DFT results

PBEsol+DMFT at 600 K with a fixed double counting, paramagnetic gives tetragonal CoLaSi3 (I4mm) a charge gap of the paramagnetic DMFT solution of 0.0 eV, a DMFT mass enhancement of 1.11, a Sommerfeld constant per formula unit calculated within DMFT of 5.0 mJ/(mol K²), a DMFT instantaneous local magnetic moment of 1.341 Bohr magnetons and a long-time local moment from DMFT of 0.06 Bohr magnetons.
r2SCAN+rVV10 predicts that chalcopyrite CuGaSe2(110) surface has a surface energy of 0.56 J m-2.
r2SCAN meta-GGA predicts that monoclinic HfO4W(31-1) surface (C2/m) has a surface energy of 1.38 J m-2.
r2SCAN+rVV10 gives monoclinic Bi4Pb7Se13 (C2/m) a formation energy per atom of -0.57 eV per atom.